With LAK on r2SCAN geometries, we obtain for an O atom (bonded to 4 In; 3.76 Å from the defect) at an O vacancy holding two H (charge 0; as two H on metals; the missing O was bonded to 1 In and 2 Zn; nearest metals Zn at 2.2 Å, In at 2.2 Å, Zn at 2.4 Å, In at 2.9 Å and Zn at 3.2 Å) in amorphous In-Ga-Zn oxide (In:Ga:Zn = 2:1:3) (remark: such values missed their lab check; a learned potential made the glass) a quadrupole coupling C_Q of ¹⁷O of -1.74 MHz. Calculations on substitutional Cd on the Ga sublattice at an anti-phase boundary on (110) in cubic GaP (F-43m, no. 216) (after in-plane rigid-body translation from the ideal structure, charge state -1, relative to the same site in the bulk) with r2SCAN (VASP) (remark: not checked against measurements; the reference site may not be converged) yield a site energy (0.9 Å from the fault's middle, beside 3 P and 1 Ga) of 0.246 eV, a site energy (2.9 Å from the fault's middle, beside 4 P) of -0.162 eV, a site energy (4.9 Å from the fault's middle, beside 4 P) of 0.035 eV and a site energy (6.8 Å from the fault's middle, beside 4 P) of -0.092 eV. With ωB97X-D3(BJ), we obtain for the transition state of the gas-phase ligand exchange Ru(C2H5)Cp(CO)2 + AlCl3 → RuCpCl(CO)2 + Al(C2H5)Cl2 (reaction path with 2S+1 = 1) a Ru-C distance (breaking bond) of 3.19 Å, a Ru-C Mayer bond order (breaking bond) of 0.07, a Al-Cl distance (breaking bond) of 2.21 Å, a Al-Cl Mayer bond order (breaking bond) of 0.80, a Ru-Cl distance (forming bond) of 3.09 Å and a Ru-Cl Mayer bond order (forming bond) of 0.22. Calculations on the reaction Ru(tmm)(CO)3 → Ru(tmm)(CO)2* + CO (Ru(tmm)(CO)3 = tricarbonyl(trimethylenemethane)ruthenium) on wurtzite CoO(0001) with 5.7 bridging OH per nm² (a model of cobalt's native oxide) (1.40 nm² cell, gas at 10 Pa) with transition-state theory on rev-vdW-DF2//r2SCAN+rVV10 (remark: this method missed its lab check on sticking probabilities; a lower path may exist; this method nearly closes the oxide's gap) yield a log10 of the rate constant of the reaction from the adsorbed state in s⁻¹ (250 °C) of -0.1. With DFT (PBEsol), we obtain for the A step (close-packed, with a square microfacet) on the (111) surface of NiSi2 (fluorite structure, unreconstructed, terrace ending in a whole Si-Ni-Si layer, one layer high, from the vicinal (223) surface with terraces 15.4 Å wide, third lowest-energy edge termination in PBEsol at midway chemical potentials, whose least coordinated atom is Ni with 4 neighbours, with 1 fewer Si atom per period than the crystal and its terraces would have) a lowering of the step energy by relaxation (per period) of 179 meV, a number of missing neighbours per period (within 2.80 Å, beyond the terraces') of 2.67, a step period of 3.81 Å and a step height of 3.11 Å. With HSE06 ΔSCF on r2SCAN+rVV10 geometries, we obtain for a surface Zn atom (bonded to 3 O, and to N of the adsorbate; 0.2 Å above the adsorbate-free surface's top heavy atom) beside the adsorbed product of the step SiMe3(NMe2) → SiMe3* + NMe2* on bare wurtzite ZnO(10-10) (coverage 0.75 per nm²) (remark: its lab check passed, but had no case like this; its calibration, in a metal, may not carry over; the product may have lower forms) a core-level Zn 2p3/2 binding energy (from the vacuum level of the adsorbate-free surface, calibrated to one measured line) of 1026.99 eV. Calculations on the gas-phase reaction Ti(iPr)(OMe)3 → Ti(OMe)3 + iPr with a collision-limit estimate on ωB97M-V//PBE0-D3(BJ) (remark: not checked against measurements) yield a log10 of an upper bound on the high-pressure rate constant in s⁻¹ (200 °C) of -0.5, a log10 of an upper bound on the high-pressure rate constant in s⁻¹ (300 °C) of 3.3 and a log10 of an upper bound on the high-pressure rate constant in s⁻¹ (400 °C) of 6.0. With ωB97M-V/SMD//B3LYP-D4, we obtain for the aqueous oxidation of the Ge-Si bond of Ge(SiH3)2(OH)-SiH3 (a cluster model of SiGe) by H2O2 (3 further explicit waters, etchant at 1 mol/L, multistep oxidation) (remark: this method missed its lab check; ωB97M-V's barriers for Ge and SiGe are far above those from measured etch rates) a Gibbs energy barrier at 25 °C (largest rise from the reactants or any minimum reached first) of 104.5 kJ/mol, a log10 of the Eyring rate per bond in s⁻¹ (25 °C, 1 mol/L of etchant) of -5.5 and a log10 of the second-order Eyring rate constant per bond in L mol⁻¹ s⁻¹ (25 °C, dilute limit) of -5.5.